First-principles data

crystal  system  functional  remark  result
gas-phase ion-pair formation e⁻ + MoO2Cl(OiPr) → MoO2Cl⁻ + OiPr⁺ (rearranged) + e⁻  -  B2GP-PLYP-D3(BJ)//ωB97X-D3(BJ)  not checked against measurements; a ground state's spin is unsure  0 K thermochemical limit for the reaction 7.85 eV
product complex for the gas-phase ligand-exchange reaction HfF$_4$ + Al(C$_2$H$_5$)$_3$ → Hf(C$_2$H$_5$)F$_3$ + Al(C$_2$H$_5$)$_2$F  multiplicity = 1  PW6B95-D3(BJ)//ωB97X-D3(BJ)  not checked against measurements  H(298 K) − ΣH(free reactants, 298 K) -147.2 kJ/mol
gaseous TaI  -  PBE0-D3(BJ)  spin-orbit coupling is treated only roughly; a ground state's spin is unsure  total dipole moment 2.16 D; HOMO energy, E$_{HOMO}$ -5.54 eV; computed ε$_{LUMO}$ − ε$_{HOMO}$ 2.83 eV; zero-point vibrational energy (ZPVE) 1.2 kJ/mol; standard-state entropy at 298 K 276 J/(mol K); harmonic IR peak position of the most intense band 203 cm^-1
transition state of the gas-phase reaction Si(CH3)2(N(CH3)2)2 + C6H5OH → Si(CH3)2(OC6H5)(N(CH3)2) + HN(CH3)2  singlet path; second reactant: a molecular model of a phenolic hydroxyl; surface modeled: an oxidised carbon mask, or a resist  ωB97X-D3(BJ)  -  H···N separation in the nascent bond 1.05 Å; H–N Mayer bond order (forming bond) 0.83